Simulation summary

isolated Be⁰–Mo⁰ atom pair, spin-polarized (unrestricted), lowest state found by scalar-relativistic Hartree-Fock (remark: unlike r2SCAN's) -> N↑ − N↓ at 1.4 Å separation 4, N↑ − N↓ at 1.5 Å separation 4, N↑ − N↓ at 1.8 Å separation 6
Ca-substituted perovskite SrTiO3 (4 Ca on Sr sites per 8 formula units), one quasi-random cell, (001) film at 0% biaxial strain, space group Pm by r2SCAN+rVV10 (remark: not checked against measurements; for one orientation of the dopants) -> maximum O displacement from the ideal position 0.39 Å
amorphous Ta2O5 with 4.7 OH per nm², reaction O-H* + Hf(NMe2)4 → O-Hf(NMe2)3* + HNMe2 (Hf(NMe2)4 = tetrakis(dimethylamido)hafnium), 1.27 nm² cell by r2SCAN+rVV10 (remark: one patch of a glass that a learned potential made; the slab has a lower form) -> Hf-O distance of the bond formed in the reaction, in the product geometry 2.03 Å
clean Mo(110) surface, N atom (bonded to 2 C and Ta; one of 2 alike) of intact adsorbed Ta(NMe2)5, adsorbed at an areal density of 0.89/nm² by r2SCAN+rVV10 (remark: partly dissociated, with a bond stretched by over 18%; at best metastable, as a reacted form is lower) -> minimum bond distance r_min(N–C) 1.44 Å, length of the longest nitrogen–carbon bond 1.45 Å, internuclear distance of the nitrogen-tantalum bond 2.05 Å, vertical position with respect to the top non-H surface atom prior to adsorption 4.5 Å
hydroxylated (-111) surface of monoclinic ZrO2 with 2.3 terminal OH/nm², 2.3 bridging OH/nm² and 2.3 H2O/nm², band of the bend of OH bonded to Zr (3 modes per cell), A_cell = 1.3 nm² by r2SCAN+rVV10 -> assigned motion's contribution to the vibrational band 72 %
methylated amorphous SiO2 with 2.8 × 10¹⁴ Si-CH3/cm² and 1.4 × 10¹⁴ OH/cm² (SiOCH model), reaction O-H* + Ru(dmpd)2 → O-Ru(dmpd)* + Hdmpd (Ru(dmpd)2 = bis(2,4-dimethylpentadienyl)ruthenium) at a full inhibitor layer of (dimethylamino)trimethylsilane (bound by SiMe3(NMe2) + H* → SiC3H9* + C2H7N; 0.7 per nm²), slab cell with a surface area of 1.45 nm² by optB88-vdW//r2SCAN+rVV10 (remark: not checked against measurements; one patch of a glass that a learned potential made; the slab may have a lower form) -> ΔE‡ relative to the separated reactants 0.58 eV, barrier height measured from the adsorbed state 1.48 eV, change in transition-state energy due to the inhibitor (inhibited − uninhibited, most favorable site on each) 0.41 eV, final-state energy with products adsorbed, relative to reactants at infinite separation -0.17 eV, ΔE_rxn (separated reactants → separated products) 0.99 eV
monoclinic hafnium(IV) oxide (P2_1/c, #14), W_Hf, net magnetization 2 μB (q = -2), 1 μB (q = -3), metastable geometry for q = -2 by DFT (r2SCAN) (remark: one charge is never the lowest (negative U); the same atoms are lower as another defect; one vibration describes it poorly; such values missed their lab check) -> Huang–Rhys S of the final charge state -2 after a vertical transition at the geometry of charge state -3 40, effective mode energy in charge state -2, one-dimensional -2/-3 configuration coordinate 24 meV, effective mode energy in charge state -3, one-dimensional -2/-3 configuration coordinate 29 meV
non-crystalline Hf2Si2O5N2, reaction Si-O + HF → Si-F + H-O of one molecule with one Si-O bond, one typical site, d(Si–O) = 1.68 Å, attacked Si bound to 2 O + 2 N, leaving O to 1 Si + 2 Hf, ∠(attacked–leaving–neighbor) = 92°, 127° by r2SCAN on r2SCAN+rVV10 geometries (remark: barely checked against measurements; a learned potential made the glass; other bonds change too; probably about 0.2 eV too low, to judge by coupled cluster on molecules; the search is unsure in glasses with a metal; the highest of 2 saddles; the attacked bond doesn't fully break; a higher saddle may lie on the way) -> relative TS energy ΔETS (w.r.t. the gas-phase reactant and guest-free glass) 0.95 eV, activation barrier ΔE‡ referenced to the molecule's most stable precursor state at the bond 1.19 eV
surface reaction CH3CHC_ads → CH2CHC_ads + H_ads on NiSi(010) terminated by both Ni and Si atoms (axis convention b < a < c) by r2SCAN+rVV10//rev-vdW-DF2 (remark: the same calculation in rev-vdW-DF2 missed its lab check) -> ETS − EIS, with the adsorbed reactant as initial state 0.90 eV
AlH(N,N'-dimethylacetamidinate) adsorbed on Co(0001), Me-amd: N,N'-dimethylacetamidinate by rev-vdW-DF2 -> d_min(Al–Co), adsorbate Al to surface Co 2.32 Å, d_min(H–Co), adsorbate H to surface Co 1.57 Å, d_max(Al-N) within the adsorbate 1.93 Å, d_max(C-N) within the adsorbate 1.45 Å, d_Al–C of the adsorbed species 2.34 Å, r(C–C) within the adsorbate 1.49 Å
methylated silica glass (SiCOH) with three Si atoms per methyl group (simulation cell Si30C10O55H30), reaction Si-CH3 + H2 → Si-H + CH4 of one molecule with one Si-CH3 bond, one representative site, d(Si–C) = 1.83 Å, attacked Si bound to 3 O + 1 C, leaving C to 3 H + 1 Si, ∠Si–C–X = 109°, 111°, 113° by r2SCAN on r2SCAN+rVV10 geometries (remark: not checked against measurements; the glass is a bond-switching model) -> initial-state energy (molecule next to the bond) referenced to the free gas and the bare glass 0.02 eV
amorphous indium gallium zinc oxide with an atomic ratio of In:Ga:Zn = 4:2:3, In atom (bonded to 6 O; 3.93 Å from the defect) at an O vacancy (charge +2; the missing O was bonded to 2 In, 1 Ga and 1 Zn; nearest metals Zn at 2.0 Å, In at 2.2 Å, Ga at 2.3 Å, In at 2.6 Å and Zn at 3.1 Å) by HSE06 on r2SCAN geometries (remark: such values missed their lab check, which had only other elements; a learned potential made the glass) -> ¹¹⁵In quadrupolar coupling constant C_Q -191 MHz
Si-terminated PtSi(011) slab (axes b < a < c) carrying adsorbed SiI by rev-vdW-DF2 (remark: this method missed its lab check; some starts fell apart, so it may be short-lived) -> formation energy taking SiH4(g), HI(g) and H2(g) as reference states -1.32 eV
polar dissociation of an isolated SeF6 molecule to SeF5⁺ and F⁻ by electron impact by B2GP-PLYP-D3(BJ)//ωB97X-D3(BJ) (remark: not checked against measurements) -> thermodynamic energy threshold E_thr at 0 K 11.09 eV
SiH3(NiPr2) on TiN(111) terminated by a complete O layer in the following N positions, with H on one third of the O, undissociated, 1.08 molecules/nm² by r2SCAN+rVV10 (remark: an idealized termination) -> min. d(H···N), H-bond with surface O-H as the donor 1.70 Å, largest change in silicon-nitrogen bond length on adsorption 0.047 Å, largest change in carbon-nitrogen bond length on adsorption 0.038 Å, largest change in silicon-hydrogen bond length on adsorption -0.019 Å
amorphous In-Ga-Zn oxide (In:Ga:Zn = 2:2:1), In atom (bonded to 6 O at 2.10 to 2.27 Å), defect-free, quenched sample 7 by r2SCAN with semicore states (remark: such values missed their lab check, which had only other elements; a learned potential made the glass) -> ¹¹⁵In quadrupolar coupling constant C_Q -213 MHz
gallium monophosphide (F-43m, #216), (110) APB, translated parallel to the fault from the ideal position, stretched 3% perpendicular to it at constant stress, mechanical work included by PBEsol on r2SCAN geometries (remark: not checked against measurements) -> planar fault energy 492 mJ/m²
reaction SbBr2(NH2)(g) → SbBr(NH2)(g) + Br(g) by B2GP-PLYP-D3(BJ)//ωB97X-D3(BJ) (remark: not checked against measurements) -> 0 K bond dissociation energy 2.88 eV
hafnium(IV) silicate (I4_1/amd, #141), B_Si, charge -1, D2d symmetry, local vibrational mode: the highest of 3, in a phonon gap by HSE06 at r2SCAN's lattice (remark: its lab check passed, but had no case like this) -> harmonic vibrational frequency 836 cm-1
a-TiO2 with a surface OH coverage of 4.1 per nm², reaction O-H* + Mo(NtBu)2(NMe2)2 → O-Mo(NtBu)2(NMe2)* + HNMe2 (Mo(NtBu)2(NMe2)2 = bis(tert-butylimido)bis(dimethylamido)molybdenum), slab cell with a surface area of 1.46 nm² by HSE06-D3(BJ)//r2SCAN+rVV10 (remark: r2SCAN+rVV10 missed its lab check on barriers; a lower path may exist; one patch of a glass that a learned potential made) -> barrier height measured from the adsorbed state 0.21 eV, ΔE‡ relative to the separated reactants -1.61 eV
bare Ru(0001), intact adsorbed TiCl4, coverage 0.99 per nm² by r2SCAN on r2SCAN+rVV10 geometries -> work function of the adsorbate-covered surface 4.80 eV
the Σ5 (430)/(100)[001] asymmetric tilt grain boundary in diamond-cubic C by DFT (PBEsol) (remark: from thin grains and few k-points, so it can be tenths of an eV off) -> highest occupied level relative to the bulk valence band maximum -0.24 eV, lowest empty level relative to the bottom of the bulk conduction band -0.44 eV
AlN(0001) with NH2 (θ = 3/4) and NH3 (θ = 1/4) coadsorbed on separate top-layer Al atoms, C atom (bonded to 3 H and Al; one of 2 alike) of intact adsorbed AlMe2Cl, adsorbed at an areal density of 1.00/nm² by HSE06 ΔSCF on r2SCAN+rVV10 geometries (remark: its lab check passed, but had no case like this; the slab has an unscreened polarization field; the slab's own field lowers the top's lines by roughly 0.55 eV against the substrate's) -> C 1s BE (vs. E_vac of the adsorbate-free surface, one-point calibration to experiment) 287.09 eV
polar dissociation of an isolated RuBr(CO)3 molecule to Ru(CO)3⁺ and Br⁻ by electron impact by CCSD(T)//ωB97X-D3(BJ) (remark: not checked against measurements) -> thermodynamic energy threshold E_thr at 0 K 7.23 eV
Si(100)-(2×1) with every dimer capped by one OH and one H, the OH groups aligned on one side of the row, C atom (in C2H4O2; bonded to 2 O and C, and to Si of the surface) of reacted acetic acid (inserted into a surface Si-Si bond), adsorbed at an areal density of 0.85/nm² by r2SCAN on r2SCAN+rVV10 geometries (remark: other products may be lower) -> Bader charge on C in the ground state 0.45 e, Bader atomic charge q(C) in the core-hole final state, hole charge counted -0.26 e, change in adsorbate Bader electron population from the ground state to the core-hole state (overestimates electron transfer) 0.37
SiHF(ads) → SiH(ads) + F(ads) on CoSi(100) with mixed Co/Si termination by harmonic transition-state theory on rev-vdW-DF2 (remark: this method missed its lab check on barriers) -> log10(kf/s⁻¹) at 200 °C 6.7, log10(kf/s⁻¹) at 300 °C 7.8, log10(kf/s⁻¹) at 400 °C 8.6, lg(k_rev/s⁻¹) at 300 °C, site-normalised, unit coverages 9.7
rutile-phase TiO2 containing 4 Mg and 8 Ta in place of Ti atoms per 12 formula units, most stable of the configurations tested, unstressed P42/mnm structure by DFT (PBEsol) (remark: not checked against measurements) -> minimum Γ-point optical phonon wavenumber (36-atom cell, without LO/TO splitting) 32 cm-1, highest zone-centre optical phonon frequency in the 36-atom cell without LO-TO splitting 879 cm-1
gas-phase reaction IrCp(CO)(PF3) → IrCp(CO) + PF3 by a collision-limit estimate on CCSD(T)//PBE0-D3(BJ) (remark: not checked against measurements; a ground state's spin is unsure) -> log10 of an upper bound on the high-pressure rate constant in s⁻¹ at 200 °C -13.1, log10 of an upper bound on the high-pressure rate constant in s⁻¹ at 300 °C -7.4, log10 of an upper bound on the high-pressure rate constant in s⁻¹ at 400 °C -3.4
freestanding (100) film of cubic-phase CeO2 (fluorite, space group Fm-3m) with a thickness of 7 cation layers, pristine surface by one-shot HSE06 on r2SCAN+rVV10 orbitals and geometries (remark: this method missed its lab check; the k-mesh can miss a band edge) -> average bulk-referenced IP of the two surfaces 8.14 eV
the aqueous oxidation of the Ge-Ge bond of Ge(GeH3)2(OH)-GeH3 (a cluster model of germanium) by HO2⁻, 3 further explicit waters, etchant at 1 mol/L, one-step oxidation by ωB97M-V/SMD//B3LYP-D4 (remark: this method missed its lab check) -> electronic energy change on forming the reactant complex from the isolated reactants -47.3 kJ mol⁻¹, electronic energy of the transition state relative to the separated reactants (2 Ge-O bonds form, Ge-Ge breaks, O-O breaks and H transfer) 23.7 kJ/mol, electronic energy of the post-reaction complex with respect to the separated reactants -408.7 kJ mol⁻¹
interstitial H near the interface of h-BN on monolayer MoS2, 3.6 Å into the h-BN from interface 2, bonded to 1 N at charge +1, bonded to 2 B at charge -1, Fermi level at the VBM of monolayer MoS2, against H2 molecules by HISS (remark: one site in one model; includes a wider rearrangement of the stack; not converged with the cell's size; not checked against measurements) -> E_f (q = +1) -0.75 eV
polar dissociation of an isolated BOCl2 molecule to BCl2⁺ and O⁻ by electron impact by PBE0-D3(BJ)//ωB97X-D3(BJ) (remark: not checked against measurements) -> thermodynamic energy threshold E_thr at 0 K 11.85 eV